| Compound | Symmetry | Method | Result |
|---|---|---|---|
| W2PoO8 | Fd-3m | DFT-r2SCAN | computed bandgap 4.2 eV |
| CoC | P63/mmc | r2SCAN+rVV10 | magnetization M 0.5 Bohr magnetons per atom |